Calculated properties

According to GGA-PBEsol, Al replacing Fe (Al_Fe) (next to 8 Fe and 4 Mn) in Mn3Fe3Pt2Ni2 [P4mm] (8.33% Al) has a density of states within about 0.4 eV of the Fermi energy of 0.954 states/eV per atom, a spin polarisation in the vicinity of the Fermi level of -8.81 %, a total magnetic moment per cell of 71.67 μ_B and a maximum spin magnetic moment on a single atom of 3.504 μ_B.

At the r²SCAN level, Pt substituting for Co in Ta2CoSi2 [C2/m] (1 in 6) shows a density of states within about 0.4 eV of the Fermi energy of 0.443 states/eV per atom.

At the HSE level, a neutral Ru vacancy defect (Vac_Ru) (site 2 of 2) in Nb5Ru3 [P4/mmm] (32-atom cell) shows a density of states within about 0.4 eV of the Fermi energy of 0.695 states/eV per atom.

At the GAM level, Mo replacing Ta (Mo_Ta) (15-fold site) in Ta3GaC [Cmcm] (1 in 18) shows a density of states within about 0.4 eV of the Fermi energy of 0.386 states/eV per atom.

At the r2SCAN-L level, CsCl-type ruthenium monosilicide [Pm-3m] shows a density of states within about 0.4 eV of the Fermi energy of 0.152 states/eV per atom.

At the HSE level, Cr2FeGaN [P4/mmm] (remark: doubtful: the result may owe much to the strain of another method's geometry) shows a density of states within about 0.4 eV of the Fermi energy of 0.312 states/eV per atom and a spin polarisation in the vicinity of the Fermi level of -28.60 %.

At the r²SCAN level, Zr4Ti4CuAg3 [I4mm] shows a density of states within about 0.4 eV of the Fermi energy of 0.834 states/eV per atom, a max. Γ phonon freq. (computed cell) of 276.1 cm-1 and an energy relative to the composition-weighted average of ZrTiAg and ZrTiCu in their P4/nmm forms of 10.54 meV per atom.

According to LDA, a neutral Al-on-Pd antisite in Sr2PdAl [R3m] (28-atom cell) (remark: doubtful) has a density of states within about 0.4 eV of the Fermi energy of 0.746 states/eV per atom.

According to r2SCAN+D3(BJ), a neutral S vacancy defect (Va_S) (site 3 of 6) in MoVS3Se [P3m1] (36-atom cell) has a density of states within about 0.4 eV of the Fermi energy of 0.196 states/eV per atom, a spin polarisation in the vicinity of the Fermi level of 6.37 %, a total magnetic moment per cell of 7.734 μ_B and a maximum spin magnetic moment on a single atom of 1.607 μ_B.

According to HSE, orthorhombic lanthanum titanium trioxide [Pnma] has a density of states within about 0.4 eV of the Fermi energy of 0.305 states/eV per atom.

According to r²SCAN, C replacing N (C_N) in Co3GaN [R-3m] (1 in 7) has a density of states within about 0.4 eV of the Fermi energy of 0.401 states/eV per atom, a spin polarisation in the vicinity of the Fermi level of -40.20 %, a total magnetic moment per cell of 23.11 μ_B and a maximum spin magnetic moment on a single atom of 1.122 μ_B.

According to HISS, a neutral Co vacancy defect (Vac_Co) in TiIrCoAl [P4mm] (32-atom cell) (remark: doubtful: the cells may be in different spin or electronic states, so their differences needn't come from the stated change) has a density of states within about 0.4 eV of the Fermi energy of 0.194 states/eV per atom and a total magnetic moment per cell of 5.277 μ_B.

According to r2SCAN+SOC, a neutral S-on-W antisite (S_W) in K3WS4 [I-43m] (32-atom cell) has a density of states within about 0.4 eV of the Fermi energy of 0.412 states/eV per atom.

According to r²SCAN, L12 Pt3Al has a density of states within about 0.4 eV of the Fermi energy of 0.572 states/eV per atom, a G_VRH of 101.5 GPa, a polycrystalline Young's modulus (Hill) of 268.2 GPa, a C11 of 352.6 GPa, a C12 of 197.6 GPa and a C44 of 121.7 GPa.

At the GGA-PBEsol level, a neutral Rh vacancy defect (Vac_Rh) (9-fold site) in Y3Rh4In7 [P-1] (28-atom cell) shows a density of states within about 0.4 eV of the Fermi energy of 0.537 states/eV per atom.

At the r²SCAN level, Ag substituting for Ta in rock-salt TaC [Fm-3m] (1 in 27) shows a density of states within about 0.4 eV of the Fermi energy of 0.272 states/eV per atom.